- Ni5Ir4 (space group I4/mmm): r2SCAN meta-GGA net spin moment 0.56 μ_B/atom
- L11 PdAg: r2SCAN+rVV10 net spin moment 0.00 μ_B/atom
- MgPd5Hg2 (space group I4/mmm): r2SCAN meta-GGA net spin moment 0.00 μ_B/atom
- YFe₂Co₂B (space group Cmmm, No. 65): r2SCAN meta-GGA net spin moment 0.00 μ_B/atom; vs experimental value: YFe2Co2B (P6/mmm): saturation moment per atom = 0.917 μB
- Ti₆As₂O (space group C2/m, No. 12): r2SCAN meta-GGA net spin moment 0.00 μ_B/atom
- BaPb₃O₄ (space group P3̄m1, No. 164): r2SCAN+rVV10 net spin moment 0.00 μ_B/atom
- TbScGe (space group I4/mmm): r2SCAN meta-GGA (remark: 4f moments left out) net spin moment 0.30 μ_B/atom
- Sc₂₃Al₄₀PO₉₆ (space group C222, No. 21): r2SCAN meta-GGA net spin moment 0.00 μ_B/atom
- Li₂Sn₂Se₃ (space group C2/m, No. 12): r2SCAN meta-GGA net spin moment 0.00 μ_B/atom
- Lu₁₇Al₆MoO₃₆ (space group P1, No. 1): r2SCAN meta-GGA (remark: the magnetic order is undecided) net spin moment 0.05 μ_B/atom
- Sc₅GeS₅ (space group C2/m, No. 12): r2SCAN meta-GGA net spin moment 0.00 μ_B/atom
- Fe5Ge2B (space group I4/mcm): r2SCAN meta-GGA (remark: the magnetic order is undecided) net spin moment 1.39 μ_B/atom